| Crystal | Case | Method | Remark | Free-surface segregation energy from a substitutional site in bulk Rh (negative if bound) (solute left where the cleavage finds it) [eV] |
|---|---|---|---|---|
| Zr at the Σ5 (310)[001] symmetric tilt grain boundary in fcc Rh | one solute atom per 0.91 nm² | r2SCAN meta-GGA | not checked against measurements | -0.39 |